DFT results

crystal; space group; theory; E_above_hull [meV per atom]; crystal binding energy relative to isolated atoms [eV atom⁻¹]; D_calc [g cm⁻³]; formation energy with SOC [eV atom⁻¹]
TaMnRhGa; F-43m; r²SCAN; 89; 5.26; 12.22; -0.397